Task: estimate the DFT-r2SCAN result for an O vacancy with 2 added F atoms near the amorphous Al₂O₃/bixbyite In₂O₃(001) interface (at a depth of 2.4 Å from interface 1 in bixbyite In₂O₃) (remark: one site in one model; not checked against measurements).
Answer: binding energy (positive if bound) relative to 2 separate atoms of interstitial F 7.2 Å into the bixbyite In2O3 (Fermi level at the VBM of bixbyite In2O3) 1.64 eV, binding energy (positive if bound) relative to 2 separate atoms of interstitial F 7.2 Å into the bixbyite In2O3 (Fermi level at mid-gap of bixbyite In2O3) 3.88 eV and binding energy (positive if bound) relative to 2 separate atoms of interstitial F 7.2 Å into the bixbyite In2O3 (Fermi level at the CBM of bixbyite In2O3) 3.88 eV